r2SCAN meta-GGA run on C3O2 (Cmce) finished: electron band mass = 1.52 m_e
DFT-LDA run on Zn4InAlO7 (P63/mmc) finished: electron band mass = 0.24 m_e
r2SCAN meta-GGA run on hübnerite (MnWO4) (remark: doubtful) finished: electron band mass = 2.42 m_e
TPSS run on K2CaCl4 (I4/mmm) finished: electron band mass = 0.48 m_e
WC run on Cs2TlCl5 (I4mm), -0.75% uniaxial strain along [110] finished: electron band mass = 0.72 m_e
r2SCAN meta-GGA run on ScIn2Al2Sb5 (R3m) finished: electron band mass = 6.96 m_e
HSE06+D3 run on Kr (Fm-3m), +1% biaxial strain in the (111) plane finished: electron band mass = 0.52 m_e [experiment: unstrained Kr (solid, Fm-3m): electron mass 0.5 m_e (from Wannier series of methyl iodide impurity, impurity absorption spectra)]
rVV10 run on C10H18 (P21/c) (remark: doubtful) finished: electron band mass = 1.76 m_e
DFT (PBEsol) run on SrMg2P2O8 (R3m) finished: electron band mass = 0.45 m_e
rVV10 run on C16H12N2O8PtS4 (P-1), at p = 8 GPa finished: electron band mass = 1.10 m_e
DFT-LDA run on CsNa2BiSe4 (I-42m) finished: electron band mass = 0.56 m_e
HSE06 hybrid DFT run on pyrochlore La2Zr2O7, +2.4% (111) biaxial strain, out-of-plane dimension fixed finished: electron band mass = 0.80 m_e
rVV10 run on CS2 (Pbcn), at p = 1 GPa (remark: doubtful) finished: electron band mass = 1.08 m_e
DFT-LDA run on PtS (P42/mmc) finished: electron band mass = 1.08 m_e
r2SCAN meta-GGA run on Ba4PTe2Br (I4/mmm) finished: electron band mass = 0.39 m_e
DFT (PBEsol) run on RbLiPb2S3 (Cm) finished: electron band mass = 0.75 m_e
MN15-L run on LiAgC2 (P-6m2), (0001) plane strained biaxially by +1.5% finished: electron band mass = 0.36 m_e
MGGAC run on Sr2OTe (P4/nmm), at p = 4 GPa finished: electron band mass = 0.35 m_e
MS1 run on ScAgV2O7 (C2) finished: electron band mass = 2.05 m_e
r2SCAN+rVV10 run on GeH2F2 (C2/m) finished: electron band mass = 0.93 m_e
rVV10 run on C11H17NO3 (P1), +0.75% [001] uniaxial strain (remark: doubtful) finished: electron band mass = 5.01 m_e
r2SCAN meta-GGA run on BaAl2PbO6 (R-3) finished: electron band mass = 0.51 m_e
r2SCAN meta-GGA run on RbPaF6 (Cmme), at 7.5 GPa (remark: doubtful) finished: electron band mass = 6.06 m_e
HSE06 hybrid DFT run on ordered ZrPtSn0.25Ge0.25Si0.5 (Pm), +2.4% strain along the [001] axis, no transverse cell relaxation (remark: doubtful) finished: electron band mass = 0.91 m_e